{"compound": "C2 on O/Ru(0001) at an O precoverage of 3.9 atoms/nm²", "system": "1.02 nm² cell", "method": "r²SCAN+rVV10//rev-vdW-DF2", "remark": "the same calculation in rev-vdW-DF2 missed its lab check on clean surfaces", "formation energy (against CH4(g) and H2(g)) [eV]": 3.89, "change in adsorption energy from the clean surface (positive if weaker) [eV]": 0.75}
{"compound": "atomic H adsorbed on Mo(110) precovered with 11.6 C per nm²", "system": "1.12 nm² cell", "method": "r²SCAN+rVV10//rev-vdW-DF2", "remark": "the same calculation in rev-vdW-DF2 missed its lab check on clean surfaces; the surface itself rearranges; the layer has a lower arrangement that the search missed; the search may have missed a lower arrangement of the layer; may include a further rebuilding of the surface", "formation energy (against H2(g)) [eV]": -0.74, "change in adsorption energy from the clean surface (positive if weaker) [eV]": 0.07}
{"compound": "Ta(HN(CH3)2)(N(CH3)2)3(NH) adsorbed on N-terminated ε-TaN(10-11)", "method": "r²SCAN+rVV10//rev-vdW-DF2", "remark": "the same calculation in rev-vdW-DF2 missed its lab check", "formation energy (against Ta(s), CH4(g), NH3(g) and H2(g)) [eV]": 2.57}
{"compound": "BO adsorbed on Rh(111)", "method": "optB88-vdW//rev-vdW-DF2", "remark": "the same calculation in rev-vdW-DF2 missed its lab check", "formation energy (against BH3(g), H2O(g) and H2(g)) [eV]": -2.11}
{"compound": "N on O's site in amorphous InGaZnO4 of low density (5.53 g/cm³)", "system": "at an O site originally bonded to Ga at 1.87 Å, In at 2.11 Å, In at 2.24 Å, In at 2.42 Å, Fermi level at the conduction band minimum, against ½N2 and ½O2", "method": "HSE06 hybrid DFT", "remark": "a learned potential made the glass; not checked against measurements, and a related check on crystals missed; one site in one model; includes a lasting rearrangement of the glass", "formation energy (charge +1) [eV]": 5.05}
{"compound": "an O vacancy near the interface of amorphous Al2O3 on amorphous SiO2", "system": "4.4 Å into the amorphous Al2O3 from interface 1, at a site bonded to 3 Al, Fermi level at the VBM of amorphous Al2O3, against O2 molecules", "method": "HISS", "remark": "one site in one model; not converged with the cell's size; a lower structure may be missing; not checked against measurements", "formation energy (charge +2) [eV]": -2.29}
{"compound": "CH2OH adsorbed on the (131) surface of C54-phase TiSi2 with mixed Si/Ti termination (lattice parameters a < b < c)", "method": "RPBE//rev-vdW-DF2", "remark": "the same calculation in rev-vdW-DF2 missed its lab check", "formation energy (against CH4(g), H2O(g) and H2(g)) [eV]": 1.20}
{"compound": "Ir(C2H4)2Cp adsorbed on Si-terminated IrSi(011) (axes b < a < c)", "method": "r²SCAN+rVV10//rev-vdW-DF2", "remark": "the same calculation in rev-vdW-DF2 missed its lab check; an adsorbed state has a lower form, perhaps behind a barrier", "formation energy (against Ir(C2H4)2Cp(g)) [eV]": -1.41, "formation energy (against Ir(s), CH4(g) and H2(g)) [eV]": 10.53}
{"compound": "Si2 adsorbed on Al-terminated θ-CuAl2(001)", "method": "r²SCAN+rVV10//rev-vdW-DF2", "remark": "the same calculation in rev-vdW-DF2 missed its lab check; some starts fell apart, so it may be short-lived", "formation energy (against SiH4(g) and H2(g)) [eV]": -0.12}
{"compound": "Ir(MeCp) adsorbed on Ir(111) precovered with 5.0 O per nm²", "system": "1.61 nm² cell", "method": "rev-vdW-DF2", "remark": "this method missed its lab check on clean surfaces", "formation energy (against Ir(s), CH4(g) and H2(g)) [eV]": 5.34}
{"compound": "chlorine substituting for oxygen in amorphous gallium zinc oxide with Ga:Zn = 1:5", "system": "at an O site originally bonded to Zn at 1.82 Å, Zn at 2.05 Å, Zn at 2.12 Å, Zn at 2.18 Å, Fermi level at the conduction band minimum, against ½Cl2 and ½O2", "method": "DD-PBE0", "remark": "a learned potential made the glass; not checked against measurements; one site in one model", "formation energy (charge +1) [eV]": 1.68, "formation energy (charge -1) [eV]": 1.33}
{"compound": "nitrogen-on-oxygen substitutional defect in amorphous indium-gallium-zinc oxide (In:Ga:Zn molar ratio of 1:3:2)", "system": "at an O site originally bonded to Ga at 1.79 Å, Zn at 1.94 Å, Zn at 2.10 Å, In at 2.41 Å, Fermi level at the conduction band minimum, against ½N2 and ½O2", "method": "DD-PBE0", "remark": "a learned potential made the glass; not checked against measurements, and a related check on crystals missed; a single hole may be bound too weakly; one site in one model", "formation energy (charge 0) [eV]": 4.95}
{"compound": "ScHCl2 on the Al/Sc-terminated (111) surface of Al3Sc", "method": "rev-vdW-DF2", "remark": "this method missed its lab check", "formation energy (against Sc(s), HCl(g) and H2(g)) [eV]": -5.23}
{"compound": "CH3CH2O adsorbed on Co(0001)", "method": "r²SCAN+rVV10//rev-vdW-DF2", "remark": "the same calculation in rev-vdW-DF2 missed its lab check", "formation energy (against CH4(g), H2O(g) and H2(g)) [eV]": 0.61}
{"compound": "molecular O2 at an interstitial site in a-In-Ga-O (In:Ga atomic ratio 1:2)", "system": "mean over sites beside voids, Fermi level at the conduction band minimum, against O2 gas", "method": "DD-PBE0", "remark": "a learned potential made the glass; not checked against measurements, and a related check on crystals missed; without dispersion", "formation energy (charge 0) [eV]": 1.49, "formation energy (charge -1) [eV]": 0.10, "formation energy (charge -2) [eV]": -0.97}
{"compound": "interstitial Cl in amorphous In-Ga-Zn oxide (In:Ga:Zn = 3:2:1)", "system": "at a site where it rests at charge -1 as a chloride ion, with Cl bonded to In at 2.47 Å, In at 2.57 Å, In at 2.82 Å, Fermi level at the conduction band minimum, against ½Cl2", "method": "HSE06 hybrid DFT", "remark": "a learned potential made the glass; not checked against measurements; one site in one model", "formation energy (charge -1) [eV]": -0.43}